Simulation summary

hydrogen-passivated Si<sub>0.5</sub>Ge<sub>0.5</sub>(100)-2×1 surface with a single H bonded to every dimer atom, etch step Cl2(g) → Cl (on a further Ge) + Cl (on a further Si), with the surface's Ge-Si parted (the first reaction of Cl2 near the Si-Ge dimer bond of (*GeH)(*Si)2SiH), at a site with one Si that starts bonded to H at 1.49, Si at 2.35, Si at 2.36 and Ge at 2.46 Å, 1.22 nm² cell by r²SCAN+rVV10 (remark: one random arrangement of the alloy) → TS bond distance of the Cl–Cl bond cleaved in the reaction 2.28 Å